crystalline CuIr in contact with a-Al2O3, interfacial oxygen 4.5 nm⁻² by DFT-r2SCAN (remark: a learned potential made the glass) => work function Φ of the detached electrode 5.988 eV, ideal work of separation with unrelaxed surfaces 1.740 J m-2
Hf3La in contact with a-Al2O3 by r2SCAN with HSE06 band edges (remark: a learned potential made the glass; doubtful) => p-type Schottky barrier height 4.934 eV
YSb/Si (111) Schottky contact by r2SCAN with HSE06 band edges (remark: this method failed its lab check) => n-type Schottky barrier height 0.45 eV, p-type Schottky barrier height 0.66 eV
P4/mmm TiAlN2(001) [rock salt (100)] on P-4m2 HgCdTe2(001) [zincblende (100)] by r2SCAN+rVV10 with HSE06 band edges (remark: this method failed a lab check: a barrier's change between two metals on one substrate) => n-type Schottky barrier height -0.38 eV, p-type Schottky barrier height 0.81 eV